Compound, Theory, RMS displacement of Te along one axis at 298 K (r2SCAN) [Å]
keithconnite (Pd20Te7), "r2SCAN, harmonic", 0.0979